| crystal | system | method | remark | adsorption energy E$_{ads}$ before reaction (negative = exothermic) [eV] |
|---|---|---|---|---|
| SiO$_2$(101) surface in the α-cristobalite phase with a silanol number of 4.9 OH/nm² (single silanols) | etch step (*O)3Si(NH2) + HCl(g) → (*O)3SiCl + NH3(g) (HCl replacing NH2), 1.63 nm² slab model | r2SCAN+rVV10 | not checked against measurements; a proton is already shared or passed in the adsorbed state | -0.86 |
| β-Si3N4(10-10) with 4.5 NH2 and 4.5 NH per nm² | etch step (*N)2SiF2 + HCl(g) → (*N)SiClF2 + *NH (HCl breaking the Si-N back bond; once the site has reacted with 1 HF), 1.32 nm² cell | HSE06-D3(BJ)//r2SCAN+rVV10 with a ωB97M-V cluster correction | not checked against measurements; a proton is already shared or passed in the adsorbed state | -1.19 |